Task: estimate the HSE06@PBE result for Mg2HfSiO6 (space group Cc).
Answer: calculated band-gap energy 6.42 eV

Task: estimate the DFT (PBE) result for bct tin (space group I4/mmm, No. 139).
Answer: density of states within about 0.2 eV of the Fermi energy 0.543 states/eV per atom and mean Fermi speed 15.02 10⁵ m/s

Task: estimate the DFT (r2SCAN) result for Zr6TiGeO16 (space group C2) (-2.4% biaxial strain in the (001) plane).
Answer: a 11.35 angstrom, b-axis lattice constant 4.912 angstrom, c-axis lattice parameter 10.20 angstrom, crystal density 5.864 g/cm³, average nearest-neighbor distance ⟨d_NN⟩ 1.953 angstrom and d_min(O–first shell) 1.771 angstrom

Task: estimate the rev-vdW-DF2 result for TaNbCo₆Al₄ (space group Pmm2, No. 25).
Answer: density of states within about 0.4 eV of the Fermi energy 0.678 states/eV per atom, spin polarisation of the electronic states near the Fermi level 14.85 % and largest local spin magnetic moment μ_spin 0.629 Bohr magnetons

Task: estimate the DFT (PBEsol) result for InAlPSb (space group P4̄m2, No. 115).
Answer: compression modulus 60 GPa

Task: estimate the rVV10 result for GeSnO₂ (space group Cmc2₁, No. 36).
Answer: directionally averaged hole effective mass (harmonic mean) 1.134 m_e

Q: What does DFT (PBE) give for titanium orthosilicate (space group F4̄3m, No. 216)?
A: The calculated minimum vertical band gap is 4.294 eV.

Task: estimate the GLLB-SC result for BaSnZr₂O₆ (space group P4/mmm, No. 123).
Answer: electron band mass 0.81 m_e

Task: estimate the DFT (PBEsol) result for iron(II,III) oxide (space group Fd3̄m, No. 227) (biaxial ε_∥ = +1.6%, (110) plane) (remark: not the ground state).
Answer: crystal density 5.808 g/cm³, average nearest-neighbor distance ⟨d_NN⟩ 1.920 angstrom, d_min(O–first shell) 1.910 angstrom, maximum distance from O to its first-shell neighbors 1.943 angstrom and (110) out-of-plane strain -2.132 %
When unstrained Fe3O4 (magnetite, Fd-3m) is measured, the density is 5.2 g/cm³ (synthetic).

Task: estimate the DFT (PBE) result for CuSn4 (space group Ccce) (-2% biaxial strain in the (001) plane).
Answer: maximum distance from Sn to its first-shell neighbors 3.411 angstrom and (001) out-of-plane strain 1.933 %

Task: estimate the MACE-MPA-0 (machine-learned potential) result for wurtzite SiGe.
Answer: mean atomic volume 21.9 Å^3/atom

Q: What does PET-OMat-S (machine-learned potential) give for TaWC₂ (space group P4/mmm, No. 123)?
A: The compression modulus is 340 GPa.

Q: What does revPBE give for Cd₂Zn₃Se₄Te (space group Imm2, No. 44) (biaxial ε_∥ = -1.5%, (001) plane) (remark: doubtful)?
A: The directionally averaged hole effective mass (harmonic mean) is 0.603 m_e.

Task: estimate the DFT (PBEsol) result for Ge₅Si (space group P3̄m1, No. 164).
Answer: compression modulus 73 GPa

Task: estimate the DFT (r2SCAN) result for InGaO₃ (space group P6₃/mmc, No. 194) (biaxial ε_∥ = +0.8%, (0001) plane).
Answer: calculated band-gap energy 2.14 eV
Experimentally, unstrained InGaO3 (β-Ga2O3 type, C2/m) has a band gap of 3.3 eV (approximate).

Task: estimate the PET-OMat-S (machine-learned potential) result for TiSi₃C₄ (space group P3m1, No. 156).
Answer: softest optical mode frequency at q = 0 (negative if unstable) 124.9 1/cm

Task: estimate the DFT (PBEsol) result for SrAlSiH (space group P3m1, No. 156).
Answer: calculated minimum vertical band gap 1.279 eV

Task: estimate the DFT (PBE) result for Ni₄AgZn₅ (space group P4/mmm, No. 123) (uniaxial strain ε = +1.5% along [110]).
Answer: average lateral strain -0.586 %

Task: estimate the DFT (r2SCAN) result for HfZrSi₂ (space group Pmc2₁, No. 26) (strained +3.6% in shear between [001] and [010]).
Answer: density of states within about 0.2 eV of the Fermi energy 0.232 states/eV per atom

Q: What does DFT (PBEsol) give for tetragonal perovskite lead titanate (uniaxial strain ε = -1% along [001])?
A: The average lateral strain is 0.228 %.

Q: What does PBE+D3(BJ) give for PdTeSe (space group P3m1, No. 156)?
A: The mean atomic volume is 21.3 Å^3/atom.

Task: estimate the PET-MAD-S 1.6 (machine-learned potential) result for Cd2SnSe2Te (space group Imm2).
Answer: E_f -0.49 eV per atom

Q: What does DFT (r2SCAN) give for SnPb₂SiGe₄ (space group Amm2, No. 38) (remark: doubtful: the average over energy may be far from the value at the Fermi level itself, and can even change the other way)?
A: The density of states within about 0.2 eV of the Fermi energy is 0.069 states/eV per atom.

Task: estimate the AM05 result for titanium aluminide (space group P6̄m2, No. 187) (at 8 gigapascals).
Answer: density of states within about 0.2 eV of the Fermi energy 1.167 states/eV per atom and mean Fermi speed 3.110 10⁵ m/s